Task: estimate the AM05 result for the (10-10) surface of HfRuGa (P-62m) (6.1 Å film) (remark: doubtful: it includes the strain energy of another functional's geometry).
Answer: surface energy σ 2.65 J m-2

Task: estimate the DFT-PBEsol result for AlAu2Zr (10-10) (P6_3/mmc, No. 194) (3.8 Å thick).
Answer: work function φ 4.08 eV

Task: estimate the DFT-PBEsol result for a cobalt-for-copper substitution (CoCu) (next to 10 Cu and 2 Ge) in Cu8Ge (I4/mmm, No. 139) (1 out of 24).
Answer: average DOS within approximately ±0.4 eV of the Fermi level 0.372 states/eV per atom and degree of spin polarisation around EF -6.36 %

Q: What does EAM (force field) give for the (100) surface of Zr4Ag3 (I4/mmm) (6.7 Å film)?
A: The surface energy σ is 1.42 J m-2.

Task: estimate the r2SCAN+D3(BJ) result for SeO2 (Pmc21).
Answer: median of the optical transition energies 7.240 eV

Q: What does DFT-r2SCAN give for a selenium-for-phosphorus substitution (Se_P) (next to 3 Ti and 3 V) in C2P2TiV3 (P3m1, No. 156) (1 out of 8)?
A: The a-axis length is 3.108 Å, the c-axis length is 10.99 Å, the avg. dopant–NN distance (6 neighbors) is 2.523 Å and the volume change per atom is 1.034 %.

Task: estimate the HISS result for BiSc5 (010) (Cmmm, No. 65) (13.9 Å thick) (remark: doubtful: it includes the strain energy of another functional's geometry).
Answer: surface energy σ 1.49 J m-2

Q: What does rMS-RPBEl give for GaRh3 (I4/mmm, No. 139)?
A: The average DOS within approximately ±0.2 eV of the Fermi level is 0.644 states/eV per atom and the average electron speed at the Fermi level is 2.571 10⁵ m/s.

Q: What does r2SCAN+SOC give for neutral antisite indium on the ruthenium sublattice (InRu) in In5LaRu (P4/mmm, No. 123) (28-atom supercell)?
A: The average DOS within approximately ±0.4 eV of the Fermi level is 0.405 states/eV per atom.

Task: estimate the WC result for AsSc4Se4 (I4/m, No. 87).
Answer: average DOS within approximately ±0.4 eV of the Fermi level 0.337 states/eV per atom

Task: estimate the r2SCAN+rVV10 result for double perovskite AlCa2O6Ta.
Answer: computed Eg^dir 4.867 eV

Q: What does MACE-MPA-0 (machine-learned potential) give for neutral antisite strontium on the calcium sublattice (SrCa) in AsCaMgPSr (Cmc2_1, No. 36) (60-atom supercell, referenced to the pure elements)?
A: The formation energy is 0.28 eV.

Q: What does DFT-r2SCAN give for Te substituting for Cl (site 1 of 2) in Rb4HCl3 (Cmmm) (1 in 12)?
A: The total spin moment ms of the cell is 0.999 μB and the largest on-site spin moment is 0.422 μB.

Q: What does DFT-PBEsol give for delafossite copper gallium oxide (10-10) (R-3m, No. 166) (6.0 Å thick)?
A: The work function φ is 5.89 eV.

Q: What does DFT-HSE06 give for a neutral oxygen vacancy (VO) in AtCoO6Pb (P312, No. 149) (27-atom supercell) (remark: doubtful)?
A: The computed largest energy gap near the Fermi level is 1.038 eV.

Task: estimate the rev-vdW-DF2 result for the (001) surface of SrPb2F6 (Immm) (12.4 Å film).
Answer: CBM depth below vacuum 2.22 eV

Q: What does r2SCAN-L give for Pb substituting for Sn (next to 1 Ge and 3 Si) in Si8Ge3Sn5 (P1) (1 in 10) (remark: doubtful: it includes the strain energy of another functional's geometry)?
A: The ΔE_sub is 0.66 eV.

Task: estimate the BEEF-vdW result for GeSe4SiTe6Y12 (C2/m, No. 12).
Answer: computed band gap Eg 0.00 eV

Task: estimate the r2SCAN+SOC result for a neutral carbon vacancy (VC) (next to 6 Hf) in C2Hf3N2Ti (P4/mmm, No. 123) (32-atom supercell, referenced to the pure elements).
Answer: formation energy 2.22 eV

Q: What does AM05 give for AgPt2Sc4Zn (11-20) (R-3m, No. 166) (9.3 Å thick) (remark: doubtful: it includes the strain energy of another functional's geometry)?
A: The surface energy σ is 1.45 J m-2.

Task: estimate the DFT-PBEsol result for the (001) surface of BaSn2O3 (Imma) (15.4 Å film).
Answer: computed band gap Eg 0.93 eV

Q: What does DFT-PBEsol give for a silicon-for-aluminum substitution (SiAl) in AlLa3S7Ti (P6_3, No. 173) (1 out of 4)?
A: The ΔE_sub is 1.38 eV.

Task: estimate the HSE12s result for Al2CuNi3 (100) (Cmmm, No. 65) (5.2 Å thick) (remark: doubtful: it includes the strain energy of another functional's geometry).
Answer: surface energy σ 2.06 J m-2

Q: What does DFT-HSE06 give for Gd3O12Sc4Y (Pm, No. 6)?
A: The formation enthalpy is -3.67 eV/atom.

Task: estimate the vdW-DF result for a germanium-for-selenium substitution (GeSe) in cinnabar-type mercury selenide (P3_221, No. 154) (1 out of 12).
Answer: computed largest energy gap near the Fermi level 0.252 eV and computed energy gap between occupied and unoccupied states 0.252 eV
When undoped HgSe (F-43m) is measured, the band gap is 0.0 eV (zero-gap material).

Q: What does DFT-r2SCAN give for AgF2Ni (11-20) (R-3m, No. 166) (5.8 Å thick)?
A: The surface energy σ is 0.80 J m-2.

Task: estimate the DFT (LDA) result for Hf2N2Se (100) (Immm, No. 71) (7.1 Å thick).
Answer: VBM depth below vacuum 4.37 eV

Task: estimate the DFT-HSE06 result for the (001) surface of TiMoSi4 (C2/m) (7.1 Å film).
Answer: average DOS within approximately ±0.2 eV of the Fermi level 0.410 states/eV per atom

Q: What does DFT-r2SCAN give for molybdenum(III) oxide (Mo2O3) (R-3c, No. 167)?
A: The average DOS within approximately ±0.2 eV of the Fermi level is 0.141 states/eV per atom.

Q: What does DFT-PBEsol give for Al3Mn (100) (P4_2/mnm, No. 136) (6.2 Å thick)?
A: The surface energy σ is 1.87 J m-2.

Q: What does DFT (LDA) give for InZnZr2 (100) (I4/mmm, No. 139) (8.7 Å thick)?
A: The average DOS within approximately ±0.2 eV of the Fermi level is 0.951 states/eV per atom.

Task: estimate the DFT-r2SCAN result for the (110) surface of RbK2H2F (I4/mmm) (5.6 Å film).
Answer: VBM depth below vacuum 3.73 eV